| crystal | case | functional | remark | energy of mixing from SnSSe and SnSTe as such sheets [meV/atom] |
|---|---|---|---|---|
| Sn3S3TeSe2 | freestanding sheet | PBE | doubtful: the cell and its end members may not have kept one structure | -2.489 |